First-principles data

Sc₆IrSb₂ in P6̄2m, No. 189 was studied in DFT-r2SCAN, where its electronic density of states near the Fermi level (within about 0.2 eV) equals 1.119 states/eV per atom.
a BaHgAsF(100) slab in P4/nmm, No. 129 (8.9 Å thick layer) was studied in DFT-r2SCAN, where its calculated minimum vertical band gap equals 0.857 eV.
Si substituting for Sb in La2Ni4SbAs3 in P-4m2 (1 in 4) was studied in DFT-r2SCAN, where its ΔE_sub equals -0.61 eV.
A neutral As-on-Al antisite (site 4 of 5) in In2Al5As4Sb3 in Cm (42-atom cell) was studied in rMS-RPBEl, where its calculated energy gap between occupied and unoccupied states equals 0.036 eV.
IrRh6Co7 in P3m1 was studied in PBEsol+DMFT, where its largest local d moment surviving at long times in the paramagnet equals 1.096 μ_B and its largest instantaneous d-shell moment m_inst equals 1.772 μ_B.
Within DFT-PBEsol, MgSc2Ge2 in P4/mbm is found to have a volume of 18.9 A^3/atom.
Within DFT-HSE06, Mg₂₆SnTe₂₇ in F4̄3m, No. 216 is found to have a calculated maximum gap around the Fermi energy of 1.832 eV and a calculated energy gap between occupied and unoccupied states of 1.832 eV.
Within DFT-PBEsol, TiTaB₃ in Cmcm, No. 63 is found to have a volume of 9.5 A^3/atom.
Within AM05, a neutral Mg interstitial in MgAl4O7 in C2/c (48-atom cell, from the pure elements) (remark: doubtful: it includes the strain energy of another functional's geometry) is found to have a formation enthalpy of 3.07 eV.
W substituting for Ti (site 1 of 2) in hexagonal BaTiO3 in P63/mmc (1 in 6) was studied in r²SCAN+D3(BJ)-ATM, where its ΔE_sub equals 3.89 eV.
Within DFT-PBEsol, an iridium diboride(100) slab in Pmmn, No. 59 (7.8 Å thick layer) is found to have an E_surf of 2.13 J m-2.
HoCuPb in P6₃mc, No. 186 was studied in DFT-HSE06, where its calculated E_gap equals 0.00 eV.
Ga7N3As4 in R3 was studied in DFT-PBEsol, where its calculated E_gap equals 0.40 eV.
Within PBEsol+U, DyFeSi in P4/nmm (remark: doubtful: the run may have ended in a false, metastable or unconverged electronic or spin state) is found to have a net spin moment of 1.47 Bohr magnetons per atom. Experimentally, it has a saturation moment per atom of 1.73 μB (PbFCl type).
Within DFT-r2SCAN, the (101) surface of CaTaGe in P4/nmm (3.6 Å film) is found to have an electronic density of states near the Fermi level (within about 0.2 eV) of 0.833 states/eV per atom.
Within DFT-HSE06, a Ti₃W₃Al₂(101̄0) slab in R32, No. 155 (4.1 Å thick layer) (remark: doubtful: it includes the strain energy of another functional's geometry) is found to have an E_surf of 2.29 J m-2.